DFT results

indium manganese zinc fluoride (In<sub>2</sub>MnZnF<sub>6</sub>) in Fm-3m was studied in GGA-PBEsol, where its bulk modulus K equals 80 GPa.

Within PET-OMat-S (machine-learned potential), niobium chromium indium boride (NbCr<sub>2</sub>InB<sub>4</sub>) in Pmmm is found to have a bulk modulus K of 168 GPa.

zinc gallium tin arsenide (ZnGaSnAs<sub>3</sub>) in Imm2 was studied in PET-OMAD-S (machine-learned potential), where its bulk modulus K equals 59 GPa.

Within GGA-PBEsol, EuCa<sub>2</sub>Sn<sub>4</sub> intermetallic in Immm is found to have a bulk modulus K of 40 GPa.

RhNiAgAl<sub>3</sub> intermetallic in Amm2 was studied in MACE-MPA-0 (machine-learned potential), where its bulk modulus K equals 147 GPa.

cesium tantalum hydride (CsTaH<sub>6</sub>) in R-3 was studied in PET-MAD-S 1.6 (machine-learned potential) (remark: doubtful), where its bulk modulus K equals 8 GPa.

Within MACE-MPA-0 (machine-learned potential), Fe<sub>3</sub>GaAl<sub>2</sub> intermetallic in P4/mmm is found to have a bulk modulus K of 128 GPa.

Within PET-OMat-S (machine-learned potential), scandium platinum germanide (ScPt<sub>3</sub>Ge) in P4mm is found to have a bulk modulus K of 122 GPa.

yttrium lutetium silicide (YLuSi<sub>2</sub>) in Amm2 was studied in HSE, where its bulk modulus K equals 97 GPa.

TiNbW2Al12 in Pmmm was studied in PET-OMAD-S (machine-learned potential), where its bulk modulus K equals 127 GPa.

cadmium lanthanum manganese oxide (CdLa<sub>2</sub>MnO<sub>6</sub>) in R-3 was studied in rVV10, where its bulk modulus K equals 137 GPa.

Within PET-MAD-S 1.6 (machine-learned potential), titanium niobium sulfide (Ti<sub>7</sub>NbS<sub>8</sub>) in P-6m2 is found to have a bulk modulus K of 124 GPa.